DFT results

* amorphous Fe68Ta16P9Cu7: DFT-r2SCAN (remark: a learned potential made the glass; some cells are partly ordered) mass density 9.63 g/cm³
* glassy 60.2SnO2-32.3SiO2-7.5In2O3 (mol%): r2SCAN+rVV10 (remark: a learned potential made the glass) average Z*(In) 3.27 e, average Z*(O) -1.92 e, average Z*(Si) 3.35 e, average Z*(Sn) 3.98 e